Calculated properties

## LiF(100), ligand transfer F* + SiF3Cl → Cl* + SiF4, which hands Cl to a top Li atom (originally bonded to 5 F), 1.18 nm² cell
ωB97M-V//r²SCAN+rVV10 results
remark: not checked against measurements
adsorption energy before reaction (negative if bound): -0.33 eV
reaction energy (from the separated reactants to the separated products): -0.29 eV
reaction energy (from the separated reactants to the adsorbed products, before desorption): -0.55 eV
desorption energy of the gaseous product: 0.26 eV

## bare GaSb(110), reaction H2O(g) → OH* + H* (dissociative adsorption; OH goes to the Ga atom and H to the Sb atom) at two bonded surface atoms (bare Ga and bare Sb), A = 1.58 nm² per surface cell
r²SCAN+rVV10 results
remark: not checked against measurements
adsorption energy before reaction (negative if bound): -0.83 eV
reaction energy (from the separated reactants to the product): -0.03 eV

## chlorinated monoclinic HfO2(-111), with 9.2 Cl per nm², ligand transfer Cl* + SiI(CH3)3 → I* + SiCl(CH3)3, which hands I to a top Hf atom (originally bonded to 4 O and 3 Cl), 1.31 nm² cell
r²SCAN+rVV10 results
remark: not checked against measurements; includes the strain of a crowded layer
adsorption energy before reaction (negative if bound): -0.41 eV

## α-cristobalite SiO2(101) with a single-silanol density of 4.9 nm⁻², reaction O-H* + Nb(OEt)5 → O-Nb(OEt)4* + EtOH (first ligand exchange), in-plane supercell area of 1.63 nm²
HSE06-D3(BJ)//r²SCAN+rVV10 with a ωB97M-V cluster correction results
remark: not checked against measurements
adsorption energy before reaction (negative if bound): -1.61 eV
reaction energy (from the separated reactants to the separated products): -1.07 eV
reaction energy (from the separated reactants to the adsorbed products, before desorption): -2.06 eV
desorption energy of the gaseous product: 0.98 eV

## (0001) surface of β-Si3N4 terminated by F (6.0 nm⁻²) and NH (6.0 nm⁻²), etch step (*N)2SiF2 + CHF3(g) → (*N)SiF3 + *N(CHF2) (CHF3 breaking the Si-N back bond; once the site has reacted with 1 HF; the site also has a dative bond to *NH2), simulation cell of 1.50 nm²
rev-vdW-DF2//r²SCAN+rVV10 results
remark: not checked against measurements
adsorption energy before reaction (negative if bound): -0.23 eV
reaction energy (from the separated reactants to the product): 0.37 eV

## Si(110):H (1 H per top Si), etch step (*Si)(*SiH)2Si(CH3) + HCl(g) → (*Si)(*SiH)SiCl(CH3) + *SiH2 (HCl breaking the Si-Si chain bond), simulation cell of 1.25 nm²
HSE06-D3(BJ)//r²SCAN+rVV10 with a CCSD(T) cluster correction results
remark: not checked against measurements
adsorption energy before reaction (negative if bound): -0.15 eV
reaction energy (from the separated reactants to the product): 1.44 eV

## (2×1)-reconstructed Si0.5Ge0.5(100) surface with each dimer atom terminated by one chlorine atom, etch step (*Si)2SiCl2 + HCl(g) → (*Si)SiCl3 + *SiH (HCl breaking the Si-Si back bond; once the site has reacted with 1 Cl2), initial d(Si–Cl) = 2.04 and 2.06 Å, d(Si–Si) = 2.33 and 2.33 Å at the reacting Si, 2.33 Å bond cleaved, 1.22 nm² supercell
HSE06-D3(BJ)//r²SCAN+rVV10 with a ωB97M-V cluster correction results
remark: not checked against measurements; includes the strain of a crowded layer; one random arrangement of the alloy
adsorption energy before reaction (negative if bound): -0.17 eV
reaction energy (from the separated reactants to the product): -0.87 eV

## bare Pt(111) facet, reaction Ru(dmbd)(CO)3 → Ru(dmbd)(CO)2* + CO* (dissociative adsorption; dmbd = 2,3-dimethylbutadiene), A = 1.07 nm² per surface cell
r²SCAN+rVV10 results
remark: not checked against measurements; a bond of the adsorbed molecule has already changed; its electronic state is in doubt
adsorption energy before reaction (negative if bound): -3.08 eV

## bare InAs(110), etch step COF2(g) → COF (on 1 As) + F (on 1 In) (COF2 breaking its C-F bond), 1.57 nm² cell
HSE06-D3(BJ)//r²SCAN+rVV10 results
remark: not checked against measurements
adsorption energy before reaction (negative if bound): -0.44 eV
reaction energy (from the separated reactants to the product): -0.86 eV

## hydroxylated anatase TiO2(001) (4.7 terminal OH nm⁻²), reaction (O)2Ti(NMe2)2* + H2O → (O)2Ti(NMe2)(OH)* + HNMe2 (co-reactant's ligand exchange; following O-H* + Ti(NMe2)4 → O-Ti(NMe2)3* + HNMe2 and then O-H* + O-Ti(NMe2)3* → (O)2Ti(NMe2)2* + HNMe2; the grafted Ti is bonded to two O of the surface), A = 1.28 nm² per surface cell
HSE06-D3(BJ)//r²SCAN+rVV10 results
remark: not checked against measurements; other bonds change too; the starting fragment isn't quite the equation's
adsorption energy before reaction (negative if bound): -0.89 eV

## hydroxylated rutile SnO2(110), with 4.7 terminal OH and 4.7 bridging OH per nm², reaction O-SnMe3* + H2O → O-SnMe2(OH)* + CH4 (co-reactant's ligand exchange; following O-H* + SnMe4 → O-SnMe3* + CH4; the grafted Sn is bonded to one O of the surface), 1.29 nm² cell
rev-vdW-DF2//r²SCAN+rVV10 results
remark: not checked against measurements; sensitive to the slab's thickness
adsorption energy before reaction (negative if bound): -0.70 eV

## AlF3/α-AlF3(01-12) with one AlF3 unit added, ligand transfer F* + BCl3 → Cl* + BFCl2, which hands Cl to the added Al atom (originally bonded to 5 F; already with 1 Cl in place of as many F), surface area of 1.92 nm² per cell
HSE06-D3(BJ)//r²SCAN+rVV10 results
remark: not checked against measurements
adsorption energy before reaction (negative if bound): -1.03 eV
reaction energy (from the separated reactants to the separated products): -0.10 eV
reaction energy (from the separated reactants to the adsorbed products, before desorption): -0.67 eV
desorption energy of the gaseous product: 0.57 eV

## (100) facet of HfF4, ligand transfer F* + SiCl4 → Cl* + SiFCl3, which hands Cl to a top Hf atom (originally bonded to 6 F; already with 1 Cl in place of as many F), surface area of 1.52 nm² per cell
r²SCAN+rVV10 results
remark: not checked against measurements
adsorption energy before reaction (negative if bound): -0.59 eV
reaction energy (from the separated reactants to the separated products): -0.01 eV
reaction energy (from the separated reactants to the adsorbed products, before desorption): -0.53 eV
desorption energy of the gaseous product: 0.52 eV

## AlOF in the amorphous phase, ligand transfer F* + HBr → Br* + HF, which hands Br to a top Al atom (originally bonded to 4 F and 2 O), surface area of 1.39 nm² per cell
rev-vdW-DF2//r²SCAN+rVV10 results
remark: not checked against measurements; one site of one small amorphous model; the starting site has a lower form
adsorption energy before reaction (negative if bound): -0.45 eV
reaction energy (from the separated reactants to the separated products): 0.36 eV
reaction energy (from the separated reactants to the adsorbed products, before desorption): 0.26 eV
desorption energy of the gaseous product: 0.09 eV

## GaN (0001) slab carrying 0.75 F per top Ga, etch step *GaF2 + HF(g) → *GaF2-F + H (on 1 N) (HF splitting its H-F bond), surface area of 1.05 nm² per cell
HSE06-D3(BJ)//r²SCAN+rVV10 results
remark: not checked against measurements; the polar slab has an unscreened field
adsorption energy before reaction (negative if bound): -1.10 eV

## otherwise H-terminated 4H-SiC(0001) with bilayer steps, reaction H(g) + CH3* → CH4(g) (abstraction by a radical) at a surface C atom at a step's edge, H on an adjacent C, 2.62 nm² surface cell
rev-vdW-DF2//r²SCAN+rVV10 results
remark: not checked against measurements
adsorption energy before reaction (negative if bound): -0.10 eV
reaction energy (from the separated reactants to the adsorbed products, before desorption): -1.57 eV
desorption energy of the gaseous product: 0.14 eV

## otherwise clean A-face GaAs(111) in the 2×2 reconstruction, reaction AsH2C(CH3)3(g) + CH3* → AsHC(CH3)3* + CH4(g) (exchange with a surface group; the molecule's H atom bonds to the surface group's C atom, and the rest of the molecule stays on the surface) at a surface Ga atom, H on an adjacent As, 1.66 nm² surface cell
RPBE//r²SCAN+rVV10 results
remark: not checked against measurements
adsorption energy before reaction (negative if bound): -0.01 eV
reaction energy (from the separated reactants to the separated products): -0.64 eV
reaction energy (from the separated reactants to the adsorbed products, before desorption): -0.53 eV
desorption energy of the gaseous product: -0.11 eV

## hydroxylated α-Al2O3(0001), with 5.1 terminal OH and 5.1 bridging OH per nm², reaction O-H* + WF6 → O-WF5* + HF (first ligand exchange), in-plane supercell area of 1.37 nm²
r²SCAN+rVV10 results
remark: not checked against measurements
adsorption energy before reaction (negative if bound): -1.06 eV
reaction energy (from the separated reactants to the separated products): -0.66 eV
reaction energy (from the separated reactants to the adsorbed products, before desorption): -1.71 eV
desorption energy of the gaseous product: 1.05 eV

## Ge(110):H (1 H per top Ge), etch step (*Ge)(*GeH)GeBr2 + HBr(g) → (*Ge)GeBr3 + *GeH2 (HBr breaking the Ge-Ge chain bond; once the site has reacted with 1 HBr), simulation cell of 1.36 nm²
HSE06-D3(BJ)//r²SCAN+rVV10 with a ωB97M-V cluster correction results
remark: not checked against measurements
adsorption energy before reaction (negative if bound): -0.25 eV

## hydroxylated wurtzite ZnO(10-10) with 3.0 terminal OH, 3.0 bridging OH and 3.0 H2O per nm², reaction O-H* + WF6 → O-WF5* + HF (first ligand exchange), A = 1.34 nm² per surface cell
HSE06-D3(BJ)//r²SCAN+rVV10 results
remark: not checked against measurements; other bonds change too
adsorption energy before reaction (negative if bound): -1.80 eV
reaction energy (from the separated reactants to the separated products): -0.83 eV
reaction energy (from the separated reactants to the adsorbed products, before desorption): -1.39 eV
desorption energy of the gaseous product: 0.56 eV

## bare Pd(111) facet, reaction N2H4 → NHNH2* + H* (dissociative adsorption), A = 1.05 nm² per surface cell
rev-vdW-DF2//r²SCAN+rVV10 results
remark: not checked against measurements; its electronic state is in doubt
adsorption energy before reaction (negative if bound): -1.18 eV
reaction energy (from the separated reactants to the product): -1.19 eV

## monolayer MoSe2, etch step ClF3(g) → ClF2 (near the surface, with no covalent bond to it) + F (on 1 Se), where the ClF2 is held as an anion (ClF3 breaking its Cl-F bond), simulation cell of 1.51 nm²
RPBE//r²SCAN+rVV10 results
remark: not checked against measurements
adsorption energy before reaction (negative if bound): -0.01 eV
reaction energy (from the separated reactants to the product): -0.38 eV

## GaF3(01-12) at its fivefold site, ligand transfer F* + SiCl4 → Cl* + SiFCl3, which hands Cl to a top Ga atom (originally bonded to 5 F; already with 2 Cl in place of as many F), 2.01 nm² cell
rev-vdW-DF2//r²SCAN+rVV10 results
remark: not checked against measurements
adsorption energy before reaction (negative if bound): -0.55 eV

## clean In0.5Ga0.5As(110) surface, etch step HF(g) → F (on 1 Ga) + H (on 1 As) (HF splitting its H-F bond, starting over Ga and As), simulation cell of 1.46 nm²
HSE06-D3(BJ)//r²SCAN+rVV10 results
remark: not checked against measurements; the alloy is an ordered stand-in
adsorption energy before reaction (negative if bound): -0.51 eV
reaction energy (from the separated reactants to the product): -0.59 eV
energy of the same dissociation (from the separated reactants to its lowest product found, which may be bonded otherwise than in the equation): -0.83 eV

## InN (10-10) surface, otherwise clean, reaction NH3(g) + Cl* → NH2* + HCl(g) (exchange with a surface group; the molecule's H atom bonds to the surface group's Cl atom, and the rest of the molecule stays on the surface) at a surface In atom, H on an adjacent N, 1.61 nm² surface cell
rev-vdW-DF2//r²SCAN+rVV10 results
remark: not checked against measurements
adsorption energy before reaction (negative if bound): -1.57 eV
reaction energy (from the separated reactants to the separated products): 0.88 eV

## (2×1) phase of H-covered Ge(001), reaction GeCl2(g) + H* → GeHCl2* (insertion in a surface bond) at a surface Sn atom next to Ge, A = 2.56 nm² per surface cell
RPBE//r²SCAN+rVV10 results
remark: not checked against measurements
adsorption energy before reaction (negative if bound): 0.10 eV
reaction energy (from the separated reactants to the product): -0.38 eV

## amorphous Si2N2O with NH2, OH and NH surface densities of 1.7, 3.4 and 3.4 nm⁻², respectively, etch step (*N)(*O)2Si(OH) + H2O(g) → (*N)(*O)Si(OH)2 + *OH (H2O breaking the Si-O back bond), Si site, reactant r(Si-O) = 1.62, 1.63, 1.63 Å and r(Si-N) = 1.71 Å, rupture of the 1.63 Å bond, A_cell = 1.18 nm²
HSE06-D3(BJ)//r²SCAN+rVV10 results
remark: not checked against measurements; one patch of a glass that a learned potential made; one site of one small amorphous model; the surface is metastable, as it has a lower form
adsorption energy before reaction (negative if bound): -0.95 eV
reaction energy (from the separated reactants to the product, at the best site found): -0.32 eV

## bare AlN (10-10) surface, reaction AlCl3(g) → AlCl2* + Cl* (dissociative adsorption; AlCl2 goes to the N atom and Cl to the Al atom) at two top atoms that face each other across a trough (bare Al and bare N), in-plane supercell area of 1.23 nm²
HSE06-D3(BJ)//r²SCAN+rVV10 results
remark: not checked against measurements
adsorption energy before reaction (negative if bound): -4.62 eV
reaction energy (from the separated reactants to the product): -4.42 eV

## clean TiN(100), etch step CH3Cl(g) → CH3 (on 1 Ti) + Cl (on 1 Ti) (CH3Cl breaking its C-Cl bond), surface area of 1.16 nm² per cell
RPBE//r²SCAN+rVV10 results
remark: not checked against measurements; its electronic state is in doubt
adsorption energy before reaction (negative if bound): 0.13 eV
reaction energy (from the separated reactants to the product): -1.22 eV

## hydroxylated MgO(111), with 13.1 bridging OH per nm², reaction O-H* + Ti(NMe2)4 → O-Ti(NMe2)3* + HNMe2 (first ligand exchange), in-plane supercell area of 0.91 nm²
RPBE//r²SCAN+rVV10 results
remark: not checked against measurements
adsorption energy before reaction (negative if bound): 0.66 eV
reaction energy (from the separated reactants to the separated products): 0.44 eV
reaction energy (from the separated reactants to the separated products, at the best site found): 0.73 eV
reaction energy (from the separated reactants to the adsorbed products, before desorption): 1.72 eV
desorption energy of the gaseous product: -1.28 eV

## bare NiO(100), ligand transfer O* + Hacac → O-H* + acac*, which hands acac to a top Ni atom (originally bonded to 5 O), 1.38 nm² cell
HSE06-D3(BJ)//r²SCAN+rVV10 results
remark: not checked against measurements
adsorption energy before reaction (negative if bound): -1.08 eV
reaction energy (from the separated reactants to the product): -1.23 eV

## (110) facet of ZnF2, ligand transfer F* + B(CH3)3 → CH3* + BF(CH3)2, which hands CH3 to a top Zn atom (originally bonded to 5 F), surface area of 1.65 nm² per cell
RPBE//r²SCAN+rVV10 results
remark: not checked against measurements
adsorption energy before reaction (negative if bound): 0.44 eV
reaction energy (from the separated reactants to the separated products): 0.60 eV
reaction energy (from the separated reactants to the adsorbed products, before desorption): 0.68 eV
desorption energy of the gaseous product: -0.08 eV